Calculated properties

crystal	symmetry	functional	calculated electronic band gap [eV]
Ga4AlBAs4Sb2	Cm, #8	HSE	1.14